First-principles data

Crystal, Space group, Case, Theory, Remark, Result, measured
WPd2Ag, P4/mmm, at 16 GPa, PBEsol+DMFT, -, long-time d-shell moment in the paramagnet (maximum over sites) 0.027 μB; max. d-shell μ_inst 0.769 μB; mass enhancement m*/m 1.018, -
LiAlC4N4, P-43m, -, PET-OMAD-S+D3(BJ) (machine-learned potential), without LO-TO splitting, highest-frequency Γ mode without LO–TO splitting 2256 cm^-1, -
C6Br6, P21/c, -, r2SCAN+D3(BJ), -, theoretical bandgap 2.61 eV, -
Cd5Zn2Se2Te5, #160, -, DFT (PBEsol), doubtful: the gap is so narrow that the bands may be inverted, CBM effective mass 0.05 m_0, -
wurtzite zinc polonide, -, under biaxial strain of +2% in the (0001) plane, SG4, -, energy difference ΔE with respect to the unstrained lattice 5.565 meV/atom; mean in-plane stress (negative in compression) 1.505 GPa, -
ReMo3S8, Imm2, -, HSE06+D3(BJ), -, theoretical bandgap 0.00 eV, -
WMo2Se6, P-6m2, +3% biaxial strain in the (0001) plane, GFN1-xTB (tight binding), doubtful: it relaxed to a cell whose proportions differ from the given one's by over 8%, theoretical lowest direct bandgap 0.968 eV, -
TiNiGe, #189, under biaxial strain of +0.8% in the (10-10) plane, DFT (PBEsol), -, electronic DOS in a window of about ±0.2 eV centered on the Fermi energy 0.687 states/eV per atom; energy difference ΔE with respect to the unstrained lattice 1.459 meV/atom; mean in-plane stress (negative in compression) 2.203 GPa, -
MnBeZn2S4, #121, -, PET-OMat-S (machine-learned potential), -, lowest zone-center optical phonon frequency (negative if imaginary) 98.04 cm^-1, -
cubic perovskite lanthanum aluminate, -, -, HSE06 hybrid DFT, -, lowest photon energy hν with α ≥ 10 μm⁻¹ 6.817 eV; reflectance R at λ = 589 nm 11.12 %; refractive index at a wavelength of 589 nm 2.001; k at 589 nm 0.000; refractive index at a wavelength of 193 nm 2.518; k at 193 nm 0.033, "LaAlO3 (R-3c): refractive index = 2 (single crystal, at 611 nm)"
VTiCN, #160, lattice parameters set to VHfCN values, DFT-LDA, -, electronic DOS in a window of about ±0.2 eV centered on the Fermi energy 0.519 states/eV per atom; mean Fermi velocity ⟨v_F⟩ 3.640 10⁵ m/s, -
SrMoNO2, #123, -, PBEsol+DMFT, -, long-time d-shell moment in the paramagnet (maximum over sites) 0.147 μB; max. d-shell μ_inst 1.651 μB; mass enhancement m*/m 1.182, -